DFT results

compound & space group & system & functional & remark & hole mass (harmonic mean over directions) [m_e] \\
\hline
nordenskiöldine (B$_2$CaO$_6$Sn) & - & -1% (10$\bar{1}$0) biaxial strain & PBE & doubtful & 2.529 \\
Cd$_6$S$_3$SeTe$_2$ & Pmm2 & - & PBEsol & - & 0.161 \\